beta-Ga2O3 (C2/m), Hf on Ga's site next to a vacancy of Ga, charge -1, spin 1/2, on the Ga site with 4 O at a mean 1.84 Å and the Ga site with 4 O at a mean 1.84 Å, about Cs symmetry, nucleus: Ga with 6 O at 1.93 to 2.11 Å, 1.99 Å from the atom with the most spin, mean of 2 alike by HSE06 (remark: this charge is never the stable one; the isotropic part lacks core polarization) => ⁶⁹Ga principal hyperfine coupling constant (smallest in magnitude) -82.8 MHz, gallium-69 hyperfine parameter along the principal axis of second-strongest coupling -83.1 MHz, principal value of A(⁶⁹Ga) with the greatest magnitude -85.2 MHz
hexagonal GaN, Mn-vacancy pair (Mn_{Ga}–V_{N}), charge +1, spin 2, about Cs symmetry, nucleus: Ga with 4 N at 1.94 to 1.96 Å, 3.13 Å from the atom with the most spin, mean of 2 alike by HSE06 (remark: the isotropic part lacks core polarization) => ⁶⁹Ga principal hyperfine coupling constant (smallest in magnitude) 14.5 MHz, gallium-69 hyperfine parameter along the principal axis of second-strongest coupling 15.2 MHz, principal value of A(⁶⁹Ga) with the greatest magnitude 18.1 MHz